First-principles data

| crystal | space group | case | functional | calculated Eg (direct) [eV] | observed |
|---|---|---|---|---|---|
| Zr3Sn3N8 | Imm2 | - | GGA-PBE | 0.900 | - |
| γ-Ge3N4 | Fd-3m | ε = +2% along [110], all other strain components zero | HSE | 2.827 | - |
| MoO2 | - | sheet | PBE0@PBE | 3.248 | - |
| rock salt BrNa | - | ε_biax = -1.5% in the (111) plane | GW (G0W0 from PBE) | 6.494 | unstrained BrNa (NaCl structure, Fm-3m): band gap = 7.5 eV |
| ordered Si0.625Ge0.375 | P-43m | ε_biax = +1.2% in the (111) plane | GW (G0W0 from PBE) | 0.858 | - |
| AsF6KRb2 | Fm-3m | - | HSEsol | 5.870 | - |
| Ge3N16Si6Sn3 | P1 | - | HSE06@PBE | 4.087 | - |
| CuAu-ordered In0.5Al0.5As | P-4m2 | - | rSCAN | 1.185 | - |
| Mo4SSeTe6 | Pm | +0.5% axial strain in the [010] direction | HSE06@PBE | 1.129 | - |
| InGaS2 | - | sheet, +1.5% uniaxial strain in its plane, at right angles to a shortest lattice vector | PBE0@PBE | 3.556 | - |
| ordered CdSe0.5Te0.5 | R3m | - | PBE+D3(BJ) | 0.253 | - |
| Be3CdHgSe5 | Imm2 | -2.4% axial strain in the [100] direction | GGA-PBE | 1.034 | - |